First-principles data

wurtzite AlN co-doped with In (8.33% of cation sites) and Gd (8.33% of cation sites) (stress-free, one quasi-random Al40In4Gd4N48 cell) was studied in LDA, where its static dielectric constant in the c-plane, strain-clamped equals 9.24 and its static dielectric constant parallel to c at constant strain, ε_∥^S equals 10.90.